Calculations on the reaction CN* → C* + N* on Ru/Si-terminated CsCl-type RuSi(110) precovered with 14.4 Si per nm² (A = 0.97 nm²) with harmonic transition-state theory on RPBE//rev-vdW-DF2 (remark: the surface itself rearranges; an adsorbed state may be short-lived; only an estimate, as no saddle converged) yield a log10 k$_{fwd}$ (s⁻¹) at 200 °C of -9.7, a log10 k$_{fwd}$ (s⁻¹) at 300 °C of -6.1 and a log10 k$_{fwd}$ (s⁻¹) at 400 °C of -3.5.